First-principles data

According to PBEsol on HSE06 geometries, As-site O next to Ga-site Si in GaAs (charge -1, spin 1/2, about Cs symmetry, nucleus: As with 4 Ga at 2.43 to 2.53 Å, 2.53 Å from the atom with the most spin, mean of 2 alike) (remark: this charge is never the stable one; not a gapped ground state in this method; the isotropic part lacks core polarization; in a test radical the isotropic part was over 25% off the all-electron value) has a ⁷⁵As isotropic hyperfine coupling constant a$_{iso}$ of 80.7 MHz and an axial hyperfine interaction parameter b for ⁷⁵As (where A∥ = a + 2b) of 7.45 MHz.
At the ωB97X-D3(BJ) level, gaseous Sc(OH)(OiPr)2⁻ (doublet, anion of: hydroxodiisopropoxoscandium) shows a zero point energy (ZPE) of 5.629 eV.
At the HSE06-D3(BJ)//r²SCAN+rVV10 level, the etch step (*O)3Si(OH) + HF(g) + HF(g) → (*O)2SiF(OH) + *OH + HF(g) (HF breaking the Si-O back bond, with a second HF as the proton's relay) on amorphous SiO2 with 4.1 OH per nm² (at a site where one Si atom starts bonded to O at 1.59, O at 1.61, O at 1.64, O at 1.65 Å, 1.45 nm² cell) (remark: not checked against measurements; one patch of a glass that a learned potential made; one site of one small amorphous model; the surface is metastable, as it has a lower form) shows an E$_{ads}$ of both molecules together before reaction (negative if bound) of -1.36 eV.
At the r²SCAN + T-matrix and Boltzmann transport level, B on P's site in zinc-blende InP [F-43m] (neutral, 2 unpaired electrons, 1e20 defects/cm³) (remark: this method missed its lab check; leaves out scattering by the defect's spin or reorientation; rough, as its electronic state depends on the k-points; sensitive to a small gap between the defect's levels) shows an average phonon-defect scattering rate at 0.5 THz of 0.99 ns⁻¹, an average phonon-defect scattering rate at 1 THz of 250 ns⁻¹, an average phonon-defect scattering rate at 1.5 THz of 51 ns⁻¹, an average phonon-defect scattering rate at 2 THz of 59 ns⁻¹ and an average phonon-defect scattering rate at 3 THz of 52 ns⁻¹.
At the PW6B95-D3(BJ)//ωB97X-D3(BJ) level, an intermediate of the gas-phase ligand exchange Ni(acac)2 + SiH3N(CH3)2 → Ni(N(CH3)2)(acac) + SiH3OC(CH3)(CHC(CH3)(O)) (triplet, with both the old and the new bonds; acac: acetylacetonate) (remark: not checked against measurements; a ground state's spin is unsure) shows a ΔH_298 with respect to the isolated reactants of -20.2 kJ mol⁻¹.
At the DD-PBE0 on HSE06 geometries level, Ca on Hf's site next to W on Hf's site in monoclinic HfO2 [P21/c] (charge +1, spin 1/2, about C1 symmetry, nucleus: Ca with 7 O at 2.22 to 2.43 Å, part of the defect, 2.27 Å from the atom with the most spin) (remark: this charge is never the stable one; the isotropic part lacks core polarization) shows an A$_{iso}$(⁴³Ca) of 0.61 MHz and an anisotropic ⁴³Ca hyperfine constant b (A∥ = a + 2b) of -0.56 MHz.
At the HSE06 (relaxed in HSE06) + transition-state theory with r²SCAN prefactors level, V_O + 1H defect complex in low-density a-InGaZnO$_{4}$, ρ = 4.75 g cm⁻³ (mean across sites) (remark: a learned potential made the glass; not checked against measurements) shows a lg(k/s⁻¹) for the lowest-barrier H jump from metal to metal at 250 °C in charge state +1 of -0.8.
According to PBEsol (partly with r²SCAN force constants) + T-matrix, a H interstitial in AlSb (charge state +1) (remark: not checked against measurements; the defect's scattering is probably a little low; a charged defect's resonance can depend on the cell's size; rough, as an atom is too loosely held to be harmonic) has a lowest resonant phonon-scattering frequency, sharp or broad, from the scattering phase shifts of 1.3 THz.
According to r²SCAN ΔSCF on r²SCAN+rVV10 geometries, a Si atom (in SiH3; bonded to 3 H, and to O of the surface) of the adsorbed product of the step O-H* + SiH3(NiPr2) → O-SiH3* + HNiPr2 on hydroxylated (001) surface of anatase TiO$_{2}$ with 4.7 terminal OH groups per nm² (adsorbed at an areal density of 0.78/nm²) (remark: not checked against measurements; the real surface's full reconstruction is left out; the product may have lower forms) has a ΔE$_{B}$(Si 2p3/2) relative to gaseous SiH$_{3}$(NiPr$_{2}$) (reference Si bound to 3 H and N) of 0.26 eV, an initial-state component of the Si 2p3/2 core-level binding energy shift, referenced to Si bonded to 3 H and N in isolated gas-phase SiH$_{3}$(NiPr$_{2}$) of 1.15 eV and a final-state (screening) contribution to the Si 2p3/2 core-level shift relative to Si bonded to 3 H and N in gaseous SiH$_{3}$(NiPr$_{2}$) of -0.89 eV.
At the ωB97M-V/SMD//B3LYP-D4 level, the aqueous oxidation of the Si-Si bond of Si(SiH3)F2-SiH3 (a cluster model of silicon) by HO2⁻ (6 further explicit waters, etchant at 1 mol/L, multistep oxidation) (remark: this method missed its lab check) shows an electronic energy change on forming the reactant complex from the isolated reactants of -38.4 kJ mol⁻¹, an electronic energy of the first intermediate (adduct) relative to the separated reactants of -53.9 kJ mol⁻¹, an electronic energy of TS2 (H transfer) relative to the separated reactants of -41.3 kJ mol⁻¹, an electronic energy of the adduct intermediate IM2 with respect to the separated reactants of -108.2 kJ mol⁻¹, an electronic energy of the third transition state relative to the separated reactants (Si-O forms, Si-Si breaks, O-O breaks and H transfer) of -68.9 kJ/mol and a relative electronic energy of the product complex (separated reactants set to zero) of -665.7 kJ mol⁻¹.
At the rev-vdW-DF2 level, the reaction H2* → 2 H* on Al-terminated Al3Ta(110) precovered with 8.6 CH3 per nm² (1.4 nm² of surface per periodic cell) (remark: this method missed its lab check on clean surfaces' barriers; the layer has a lower arrangement that the search missed; the saddle is mainly another motion than the bond's breaking) shows a forward activation barrier from the adsorbed reactant of 0.69 eV and a transition-state level on the energy profile, with the gas-phase reactant as zero of 0.63 eV.
At the DFT (PBEsol) level, N diffusion along the coincidence interface of Ir(111) with N-terminated WC-type TaN(0001) (matched at 16:13 surface cells, rotated by 13.9°, TaN strained by 2.7% and 2.7%) (remark: the same calculation in r2SCAN missed its lab check; an idealized interface; some host atoms leave their sites in the lowest form) shows an energy barrier for interstitial nitrogen migration parallel to [$\bar{1}$01] of 1.19 eV and an energy barrier for interstitial nitrogen migration parallel to [1$\bar{2}$1] of 1.19 eV.
According to B3LYP-D4/C-PCM with no outer waters, aqueous-phase [Ti(NH$_{2}$OH)(H$_{2}$O)$_{5}$]3+ (octahedral, doublet, ligand bound by 1 O on N, protonated at amine N; ligand, in any protonation state: hydroxylamine) has a highest harmonic vibrational frequency of 3814 1/cm.
According to hybrid DFT (HSE06), Hf-site Mg next to the O vacancy in HfZrO$_{4}$ [#7] (O site, 2 Hf + 1 Zr neighbours at a mean 2.11 Å, net moment 0 μB at charge 0 and 1 μB at charge -1) (remark: the host also self-traps holes; such energies were too low in their lab check) has a vertical emission energy for radiative capture of a hole by the defect in charge state -1 of 3.28 eV and a vertical optical ionization energy, hole to the valence band, initial charge state 0 of 5.51 eV.
According to DD-PBE0, H at an interstitial site in a-SnO$_{2}$ (structure 2, 156 atoms per cell) (remark: a learned potential made the glass; the activation energy is too high, to judge by measurements on In-Ga-Zn oxides) has a migration energy for long-range transport measured from the global-minimum site, charge state +1 of 1.64 eV.
According to DFT (r2SCAN), an In atom (neighbours O at 2.14, 2.20, 2.20, 2.34 and 2.41 Å; H at 1.79 Å; nearest metal In at 3.18 Å; 1.79 Å from the defect) at an O vacancy holding two H (charge 0; as two H on metals; the missing O was bonded to 3 In; nearest metals In at 2.2 Å, In at 2.3 Å, In at 2.4 Å, In at 3.2 Å and In at 3.2 Å) in In$_{2}$O$_{3}$ with an amorphous structure (remark: such values missed their lab check, which had only other elements; a learned potential made the glass) has an indium-115 quadrupolar coupling C_Q of -360 MHz and a quadrupolar asymmetry of 0.86.
According to rev-vdW-DF2, the reaction SiH$_{3}$CH$_{3}$* → CH$_{3}$* + SiH$_{3}$* on Ni/Si-terminated NiSi(111) precovered with 1.9 (Cp) per nm² (1.54 nm² of surface per periodic cell) (remark: not checked against measurements; an adsorbed state may be short-lived) has a reaction energy for separately adsorbed reactants and products of -1.18 eV.
At the rev-vdW-DF2 level, the surface reaction CHCC(a) → CH(a) + C2(a) on (Sc,Si)-terminated ScSi(010) in the c < a < b axis convention (remark: this method missed its lab check) shows a forward activation barrier from the adsorbed reactant of 1.37 eV.
According to DFT (r2SCAN), an O atom (bonded to 3 In; 2.96 Å from the defect) at an O vacancy holding one H (charge +1; as H on metal; the missing O was bonded to 3 In; nearest metals In at 1.7 Å, In at 2.0 Å, In at 3.3 Å, Zn at 3.5 Å and In at 3.6 Å) in amorphous ternary oxide containing indium and zinc in a mole ratio of 2 to 1 (remark: not checked against measurements; a learned potential made the glass; includes a lasting rearrangement of the glass; without the cell's charged background, about 0.2 eV higher per unit of positive charge; with the core hole its sign may differ) has an initial-state O 1s core-level shift (CLS) from the mean O binding energy in the defect-free film of 0.34 eV and a defect-induced initial-state shift in the O 1s binding energy of the same atom of 0.23 eV.
At the ωB97M-V/SMD//B3LYP-D4 with no outer waters level, [Au(C$_{3}$H$_{3}$N$_{2}$)$_{2}$]- in aqueous media (linear, singlet, ligand bound by 2 ring N; ligand, in any protonation state: imidazole) shows an IAO partial charge of Au of 0.43 e and a mean intrinsic atomic orbital charge per imidazole ligand of -0.72 e.
At the LAK on r²SCAN geometries level, an O atom (bonded to 2 Ga and 1 Zn; 2.51 Å from the defect) at an O vacancy holding one H (charge +1; as H on metal; the missing O was bonded to 2 Ga and 1 Zn; nearest metals Ga at 1.6 Å, Zn at 2.3 Å, Ga at 2.8 Å, Ga at 2.8 Å and Ga at 3.2 Å) in amorphous ternary oxide containing gallium and zinc in a mole ratio of 5 to 1 (remark: such values missed their lab check; a learned potential made the glass) shows an electric quadrupole coupling constant C_Q of the O-17 nucleus of 5.21 MHz.
At the DD-r²SCAN level, C-site F in 3C-SiC [#216] (total spin moment of 0 μB in the +3 charge state and 1 μB in the +2 charge state) shows a transition level ε(+3/+2) measured from the VBM of 1.29 eV and a transition level ε(+3/+2) measured down from the CBM of 1.31 eV.
According to RPBE, Ti-site Co at the (113) twin boundary in the C54 phase of TiSi$_{2}$ (1 solute atom per 0.72 nm², axes chosen with a < b < c) (remark: not checked against measurements; the fracture surfaces are metastable) has a Rice-Wang change in work of separation per solute atom, solute at its most stable site on either fracture surface (negative if embrittling) of -0.08 eV.
According to BEEF-vdW on rescaled rev-vdW-DF2 geometries, substitutional P at a site 4.4 Å below the Ru(10$\bar{1}$1) surface (remark: the same calculation in rev-vdW-DF2 missed its lab check on pure metals) has a P-on-Ru defect formation energy E$_{f}$ (chemical potentials: gas-phase PH$_{3}$ − 3/2 H$_{2}$ for P, elemental solid for Ru) of 0.30 eV.
According to rev-vdW-DF2, dissociation of adsorbed Ir(CO) into adsorbed Ir and adsorbed CO on Al/Ir-terminated IrAl(110) precovered with 6.8 Al(CH$_{3}$)/nm² (1.02 nm² of surface per periodic cell) (remark: the barrier may be too high, as the path starts above the reactants' lowest state) has a d(Ir–C) at the transition state for the bond being cleaved of 2.54 Å, an abs(ν$_{imag}$) at the TS, rigid slab of 74 1/cm, a q$_{Bader}$(ads) at the TS of -3.11 e and a zero-point energy correction to the forward activation energy of -0.04 eV.
According to hybrid DFT (HSE06), interstitial Cl in MgZn7Se8 [F-43m] (an ordered alloy) has a shortest Cl–Zn bond length, q = +1 of 2.40 Å and a shortest Cl–Mg bond length, q = -1 of 2.36 Å.
At the RPBE//r²SCAN+rVV10 level, the etch step (*Si)2(*SiCl)SiCl + Cl(g) → (*Si)(*SiCl)SiCl2 + *Si• (Cl• breaking the Si-Si back bond; biaxially strained by -2%) on Cl-terminated Si(100)-(2×1), one Cl per dimer atom (simulation cell with a 1.14 nm² cross-section parallel to the surface) (remark: r2SCAN+rVV10 missed its lab check on barriers; a barrierless path may exist; a lower path may exist; its electronic state is in doubt; semilocal DFT tends to lower or remove radicals' barriers; the saddle may be that of another motion) shows a reverse barrier from an intermediate of 1.10 eV.
At the rev-vdW-DF2 level, CH$_{2}$CHCH$_{2}$-precovered (5.2 nm⁻²), Si-terminated NiSi$_{2}$(111) with adsorbed SiH$_{3}$SiH$_{2}$SiH$_{2}$ (1.15 nm² of surface per periodic cell) (remark: this method missed its lab check on clean surfaces; the surface itself rearranges; an adsorbed state may be short-lived; the layer has a lower arrangement that the search missed; the search may have missed a lower arrangement of the layer) shows a change in adsorbate binding energy from the clean surface (positive = weakened, negative = strengthened) of 0.90 eV.
According to BEEF-vdW + harmonic transition-state theory on rescaled rev-vdW-DF2 geometries and vibrations, outward hopping of atomic O at the Cu(111) facet (O coverage 5.9 nm⁻² (3 per cell), least strongly bound atom, lowest-energy site at depth 2.15–4.3 Å → lowest-energy subsurface site at depth ≤ 2.15 Å, others stay on the surface) (remark: not checked against measurements; metastable, as a structure with another adatom moved lies lower; a lower minimum on the inner side makes the barrier from there higher; the saddle leads to a state with another adatom moved) has a log₁₀(k/s⁻¹) at 200 °C of 9.4, a log₁₀(k/s⁻¹) at 300 °C of 10.0 and a log₁₀(k/s⁻¹) at 400 °C of 10.4.
At the PBEsol on r²SCAN geometries level, dissolved Cr in Au [Fm-3m] (remark: the same calculation in r2SCAN missed its lab check on differences between solutes) shows an equilibrium vacancy-mechanism diffusion activation energy Q, measured from its lowest-energy site of 1.68 eV.
At the DFT (PBEsol) level, Be diffusion along the coincidence interface of Rh(111) with O-terminated α-quartz SiO$_{2}$(0001) (coincidence-site match of 13:4 surface cells, θ = 13.9°, SiO$_{2}$ strain -1.5%, -1.5%) (remark: the same calculation in r2SCAN missed its lab check; an idealized interface) shows an energy penalty for substitutional occupancy by Be relative to its most stable state there of 1.23 eV and a Be interstitial(cy) energy relative to the Be ground-state configuration there of 0.00 eV.
At the DD-RSH-CAM level, interstitial Mo in zinc-blende CdTe [F-43m] shows a shortest Mo–Te bond length, q = +3 of 3.00 Å, a shortest Mo–Te bond length, q = +2 of 2.96 Å and a shortest Mo–Te bond length, q = +1 of 2.85 Å.